Computed values

When the reaction HCHO* → HCO* + H* on Mo(110) precovered with 8.9 Cl per nm² (1.12 nm² cell) is calculated with harmonic transition-state theory on r2SCAN+rVV10//rev-vdW-DF2 (remark: the same calculation in rev-vdW-DF2 missed its lab check on clean surfaces' barriers; the layer rearranges into a higher form than its reference, and a lower one may exist; any barrier to entering the layer is left out), the log10 of the reactive sticking probability at 300 °C, assuming no blocking by the layer is -1.1. We ran harmonic transition-state theory on rev-vdW-DF2 on the reaction Ru(cod)(CO)3* → Ru(cyclo[CCH2CH2CHCHCH2CH2CH])(CO)3* + H* on Ru(0001) precovered with 10.1 H per nm² (1.59 nm² cell, cod: 1,5-cyclooctadiene) (remark: this method missed its lab check on clean surfaces' barriers; the barrier may be far too high, as the path may not begin at the reactant's lowest pose; the search may have missed a lower arrangement of the layer; only an estimate, as no saddle converged; may be too fast, as any rise to the separated fragments isn't counted) and found that its log10 of the reactive sticking probability at 300 °C, assuming no blocking by the layer is 0.0. When TiI4* → TiI3* + I* on the Si-terminated C54 TiSi2(111) surface with 5.9 I/nm² preadsorbed (supercell area of 1.36 nm²) is calculated with harmonic transition-state theory on RPBE//rev-vdW-DF2 (remark: the layer has a lower arrangement that the search missed; the surface itself rearranges; only an estimate, as no saddle converged; may be too fast, as any rise to the separated fragments isn't counted), the log10 of the reactive sticking probability at 300 °C, assuming no blocking by the layer is -48.7. When the formation of HCO* and H* from HCHO* on the Rh(111) slab with EtCp preadsorbed at a surface density of 1.9 nm⁻² (supercell area of 1.57 nm²) is calculated with harmonic transition-state theory on rev-vdW-DF2 (remark: this method missed its lab check on clean surfaces' barriers; any barrier to entering the layer is left out), the log10 of the reactive sticking probability at 300 °C, assuming no blocking by the layer is 0.0. When the splitting of surface-bound CH3CH(CH3)OH into surface-bound CH3C(CH3)OH and one hydrogen adatom on iridium (111) precovered with methylcyclopentadienyl at an areal density of 1.9 nm⁻² (supercell area of 1.61 nm²) is calculated with harmonic transition-state theory on r2SCAN+rVV10//rev-vdW-DF2 (remark: the same calculation in rev-vdW-DF2 missed its lab check on clean surfaces' barriers; any barrier to entering the layer is left out; may be too fast, as any rise to the separated fragments isn't counted), the log10 of the reactive sticking probability at 300 °C, assuming no blocking by the layer is -2.1.